Formula, Space group, Functional, ρ [g/cm^3], Average nearest-neighbor distance ⟨dNN⟩ [angstrom], Lattice parameter a [angstrom], Lattice constant c [angstrom], Mean first-shell distance ⟨R⟩ for the Bi site [angstrom]
Bi2BeK2Cs2, R-3m, r²SCAN, 3.786, 3.179, 6.180, 30.67, 2.337